Br1 O3 Rb1 (space group R3m); r2SCAN; lattice constant a 6.198 Å; lattice constant c 8.061 Å; density 3.964 g/cm³; mean distance to the nearest neighbour 1.950 Å; vs experiment: a = 6.2, c = 8.12 Å (G0_7 type)
H3 I1 Si1 (space group Pmn21); HSE06+D3; lattice constant a 7.417 Å; lattice constant b 6.305 Å; lattice constant c 4.690 Å; density 2.393 g/cm³; mean distance to the nearest neighbour 1.671 Å; shortest distance from H to its first shell of neighbours 1.477 Å
I4 Na2 Pb1 (space group Cmmm); r2SCAN; lattice constant a 9.139 Å; lattice constant b 13.03 Å; lattice constant c 4.599 Å; density 4.613 g/cm³; mean distance to the nearest neighbour 3.244 Å
Al1 K1 O4 Si1 (space group I-4); r2SCAN; lattice constant a 5.323 Å; lattice constant c 7.594 Å; density 2.442 g/cm³; mean distance to the nearest neighbour 1.803 Å; shortest distance from O to its first shell of neighbours 1.618 Å; longest distance from O to its first shell of neighbours 1.744 Å; vs experiment: Al1 K1 O4 Si1 (kaliophyllite): density = 2.61 g/cm³
Ag5 Ba2 La1 S1 Se5 (space group Cm), -1% biaxial strain in the (010) plane; r2SCAN; lattice constant a 14.27 Å; lattice constant b 4.434 Å; lattice constant c 11.47 Å; density 6.330 g/cm³; mean distance to the nearest neighbour 2.728 Å; shortest distance from Ba to its first shell of neighbours 3.276 Å
rhombohedral trinickel carbide; r2SCAN; lattice constant a 4.551 Å; lattice constant c 12.82 Å; density 8.149 g/cm³; mean distance to the nearest neighbour 1.867 Å; shortest distance from Ni to its first shell of neighbours 1.867 Å; longest distance from Ni to its first shell of neighbours 1.867 Å; vs experiment: a = 4.553, c = 12.92 Å; Ni3C (trigonal, R-3c): density = 7.957 g/cm³
Cu2 Ga1 In1 Te4 (space group I-42m), +1.5% biaxial strain in the (001) plane; r2SCAN; lattice constant a 6.233 Å; lattice constant c 12.00 Å; density 5.855 g/cm³; mean distance to the nearest neighbour 2.629 Å; shortest distance from Te to its first shell of neighbours 2.589 Å; longest distance from Te to its first shell of neighbours 2.838 Å
Br3 Ca1 P1 Zn2 (space group Pm); r2SCAN; lattice constant a 6.392 Å; lattice constant b 4.173 Å; lattice constant c 7.305 Å; density 3.763 g/cm³; mean distance to the nearest neighbour 2.480 Å; β of the conventional cell 90.06 °
Cr1 F6 Rb1 (space group R-3); r2SCAN; lattice constant a 7.459 Å; lattice constant c 7.441 Å; density 3.494 g/cm³; mean distance to the nearest neighbour 1.915 Å
Ag2 K1 O4 Rb1 (space group Amm2), at 10 GPa; r2SCAN; lattice constant a 5.887 Å; lattice constant b 3.257 Å; lattice constant c 12.45 Å; density 5.626 g/cm³; mean distance to the nearest neighbour 2.122 Å; shortest distance from O to its first shell of neighbours 1.969 Å
Ni1 Te5 (space group P2/m); r2SCAN; lattice constant a 5.174 Å; lattice constant b 4.010 Å; lattice constant c 8.365 Å; density 6.665 g/cm³; mean distance to the nearest neighbour 2.682 Å; mean distance from Ni to its 6 nearest neighbours 2.624 Å
Mo1 Ta10 W1 (space group C2/m), -0.75% biaxial strain in the (001) plane; r2SCAN; lattice constant a 5.667 Å; lattice constant b 9.155 Å; lattice constant c 8.559 Å; density 16.54 g/cm³; mean distance to the nearest neighbour 2.799 Å; shortest distance from Mo to its first shell of neighbours 2.772 Å